Calculated properties

r2SCAN predicts that LaYAu2Ge2 (P3m1, #156) has a mean Bader basin volume V_Bader of La of 22.3 Å³, a mean Bader basin volume V_Bader of Y of 15.2 Å³, a mean Bader basin volume V_Bader of Au of 26.3 Å³ and a mean Bader basin volume V_Bader of Ge of 22.1 Å³. r2SCAN predicts that YMnCoGe2 (I-4m2, #119) has a mean Bader basin volume V_Bader of Y of 15.5 Å³, a mean Bader basin volume V_Bader of Mn of 13.0 Å³, a mean Bader basin volume V_Bader of Co of 14.7 Å³ and a mean Bader basin volume V_Bader of Ge of 20.4 Å³. r2SCAN gives LaAg2Al (Pnma, #62) a mean Bader basin volume V_Bader of La of 23.6 Å³, a mean Bader basin volume V_Bader of Ag of 25.1 Å³ and a mean Bader basin volume V_Bader of Al of 15.5 Å³. r2SCAN gives Zr2AgGa3 (Cm, #8) a mean Bader basin volume V_Bader of Zr of 16.0 Å³, a mean Bader basin volume V_Bader of Ag of 20.2 Å³ and a mean Bader basin volume V_Bader of Ga of 18.4 Å³. r2SCAN gives Cs4TlCa3F12 (Im-3m, #229) a mean Bader basin volume V_Bader of Cs of 33.5 Å³, a mean Bader basin volume V_Bader of Tl of 19.2 Å³, a mean Bader basin volume V_Bader of Ca of 11.6 Å³ and a mean Bader basin volume V_Bader of F of 16.2 Å³. r2SCAN predicts that GaNbS2 (P-6m2, #187) has a mean Bader basin volume V_Bader of Ga of 23.3 Å³, a mean Bader basin volume V_Bader of Nb of 12.8 Å³ and a mean Bader basin volume V_Bader of S of 21.3 Å³. r²SCAN+rVV10 predicts that CaPu2Br6 (C2/m) has a mean Bader basin volume V_Bader of Ca of 13.8 Å³, a mean Bader basin volume V_Bader of Pu of 24.6 Å³ and a mean Bader basin volume V_Bader of Br of 37.4 Å³. r2SCAN predicts that Sc4Au5In (P4/mmm, #123) has a mean Bader basin volume V_Bader of Sc of 10.9 Å³, a mean Bader basin volume V_Bader of Au of 26.5 Å³ and a mean Bader basin volume V_Bader of In of 19.5 Å³. r2SCAN gives NaPdNp2S4 (Cmcm) a mean Bader basin volume V_Bader of Na of 10.6 Å³, a mean Bader basin volume V_Bader of Pd of 19.8 Å³, a mean Bader basin volume V_Bader of Np of 19.9 Å³ and a mean Bader basin volume V_Bader of S of 28.3 Å³. r2SCAN predicts that Sr2Rh2Ge (Fdd2) has a mean Bader basin volume V_Bader of Sr of 19.9 Å³, a mean Bader basin volume V_Bader of Rh of 26.9 Å³ and a mean Bader basin volume V_Bader of Ge of 22.7 Å³. r2SCAN gives Sr2MgWO6 (P21/c, #14) a mean Bader basin volume V_Bader of Sr of 15.8 Å³, a mean Bader basin volume V_Bader of Mg of 4.5 Å³, a mean Bader basin volume V_Bader of W of 8.3 Å³ and a mean Bader basin volume V_Bader of O of 13.2 Å³. r2SCAN gives Ho4Zn5Ge6 (Cmc21, #36) a mean Bader basin volume V_Bader of Ho of 16.7 Å³, a mean Bader basin volume V_Bader of Zn of 15.6 Å³ and a mean Bader basin volume V_Bader of Ge of 24.6 Å³. r2SCAN predicts that Pt9In2Bi (P4/mmm, #123) has a mean Bader basin volume V_Bader of Pt of 17.5 Å³, a mean Bader basin volume V_Bader of In of 12.8 Å³ and a mean Bader basin volume V_Bader of Bi of 16.4 Å³. r2SCAN predicts that YPdCuGe2 (I-4m2, #119) has a mean Bader basin volume V_Bader of Y of 15.9 Å³, a mean Bader basin volume V_Bader of Pd of 19.4 Å³, a mean Bader basin volume V_Bader of Cu of 14.0 Å³ and a mean Bader basin volume V_Bader of Ge of 19.0 Å³. r²SCAN+rVV10 gives Fr2PdBr6 (Fm-3m, #225) a mean Bader basin volume V_Bader of Fr of 39.7 Å³, a mean Bader basin volume V_Bader of Pd of 14.2 Å³ and a mean Bader basin volume V_Bader of Br of 35.3 Å³. r²SCAN+rVV10 gives K6Br2Cl3F (C2/m) a mean Bader basin volume V_Bader of K of 21.5 Å³, a mean Bader basin volume V_Bader of Br of 44.0 Å³, a mean Bader basin volume V_Bader of Cl of 39.1 Å³ and a mean Bader basin volume V_Bader of F of 24.1 Å³.